compound & symmetry & method & elastic shear modulus [GPa] & Young's modulus [GPa] \\
\hline
Li1 Sc2 Te3 & Immm, No. 71 & r2SCAN meta-GGA & 33 & 81 \\
K2 P2 Sn1 & Ibam, No. 72 & r2SCAN+rVV10 & 10 & 25 \\
B4 Os5 Sc2 & Pbam, No. 55 & r2SCAN meta-GGA & 161 & 408 \\
ordered ZrIn0.8Al0.2 & P4/mmm, No. 123 & r2SCAN+rVV10 & 59 & 148 \\
K1 O6 U2 & Fm-3m, No. 225 & r2SCAN meta-GGA & 64 & 165 \\
Ni13 Pd2 & P-1, No. 2 & r2SCAN meta-GGA & 65 & 175 \\
Ba4 Mo3 O10 & P2_1, No. 4 & r2SCAN meta-GGA & 45 & 118 \\
La1 O1 Sn1 & P4/nmm, No. 129 & r2SCAN meta-GGA & 29 & 75 \\
lithium trisilicate & Pbcm, No. 57 & r2SCAN+rVV10 & 45 & 114 \\
Ir5 La7 & C2/m, No. 12 & r2SCAN meta-GGA & 21 & 58 \\
As1 Nb1 O5 & P4/nmm, No. 129 & r2SCAN meta-GGA & 53.5 & 137 \\
NbPt2Cu & Pmmn & r2SCAN meta-GGA & 87 & 233 \\
C3 Sc4 & I-43d, No. 220 & r2SCAN meta-GGA & 70 & 176 \\
Bi3 Sr4 & I-43d, No. 220 & r2SCAN meta-GGA & 16 & 40 \\
As2 S1 Te2 & R-3m, No. 166 & DFT-LDA & 29 & 70 \\
KAlTe2 & C2/c & r2SCAN+rVV10 & 7 & 19 \\